DFT results

Task: estimate the MVS result for α-CdP₂.
Answer: mh* (harmonic average over directions) 0.597 m_0

Task: estimate the GFN1-xTB (tight binding) result for cubic AgPt₇ (#225).
Answer: average volume per atom 17.3 A^3/atom

Q: What does r²SCAN give for tetragonal GeMoN₄Na₂ (#82)?
A: The average volume per atom is 14.1 A^3/atom.

Q: What does HSE06 give for tetragonal Hf₆RhRu (#139) (remark: without LO-TO splitting)?
A: The highest Γ-point phonon frequency is 161 cm-1.

Task: estimate the HSE06 result for tetragonal La₃Pt₄Sc (#123).
Answer: average volume per atom 22.7 A^3/atom

Q: What does WC give for orthorhombic HfRh₅ (#65) (remark: doubtful: it includes the strain energy of another functional's geometry)?
A: The formation energy from the elements is -0.47 eV/atom.

Q: What does r2SCAN+rVV10 give for Pb2HgO2Cl2 (C2/m) (-1.2% biaxial strain in the (010) plane)?
A: The average volume per atom is 21.4 A^3/atom.

Q: What does MACE-MPA-0 (machine-learned potential) give for NbFeNi (Pma2)?
A: The B0 is 173 GPa.

Q: What does r²SCAN give for rhombohedral AsCl₆Ga (#148)?
A: The Voigt–Reuss–Hill shear modulus is 25.36 GPa, the isotropic Young's modulus in the Voigt–Reuss–Hill (VRH) scheme is 61.58 GPa, the C11 is 61.71 GPa, the C12 is 10.92 GPa and the C13 is 26.52 GPa.

Q: What does EAM (force field) give for monoclinic Ag₂Cu₂Pt₃ (#12) (remark: without LO-TO splitting)?
A: The highest Γ-point phonon frequency is 210 cm-1.

Q: What does PBEsol give for tetragonal Ba₄BiPSe (#107)?
A: The mh* (harmonic average over directions) is 0.536 m_0.

Task: estimate the N12 result for cubic ordered Zr₀.₅Ti₀.₅Co (#225).
Answer: near-Fermi-level density of states (DOS, window half-width ≈ 0.2 eV) 1.262 states/eV per atom, mean Fermi speed 2.883 10⁵ m/s, degree of spin polarisation around EF -3.07 %, Voigt–Reuss–Hill shear modulus 31.97 GPa, isotropic Young's modulus in the Voigt–Reuss–Hill (VRH) scheme 89.51 GPa and C11 194.7 GPa